1. C28F14O6 (P2_1/c, #14): rVV10 average first-shell bond length around the F site 1.341 Å
2. TlI-type SnS, +1.6% uniaxial strain along [010]: HSE06 calculated bandgap energy 0.56 eV [observed: unstrained SnS (orthorhombic, Pnma): band gap = 1.08 eV (single crystal, 300 K, indirect, optical absorption)]
3. Na5NpO6 (C2/m, #12): r2SCAN calculated bandgap energy 1.47 eV
4. IrMoO5 (Pmma, #51): HSE06 (remark: doubtful: it includes the strain energy of another functional's geometry) heat of formation -1.19 eV/atom